r²SCAN+U predicts that a (103)-oriented surface of titanium sesquioxide (Ti₂O₃) (Immm) (on: cation) has a CO adsorption energy at a metal or metalloid cation site of -0.93 eV.